Calculated properties

* low quartz (O2Si), under uniaxial strain of +0.75% in the [0001] direction: PBEsol strain energy per atom 0.130 meV/atom, longitudinal stress in uniaxial tension (+) or compression (−) 0.678 GPa